Within PBEsol, random substitution of vanadium by silicon in VSi₂ [P6₂22, No. 180] (5.8 defects per 100 lattice sites, i.e. 17% of the V sublattice) is found to have a typical V–V nearest-neighbor distance of 3.08 Å, a typical distance d(V–Si) to the closest Si atom of 2.48 Å and a typical Si–Si nearest-neighbor distance of 2.46 Å.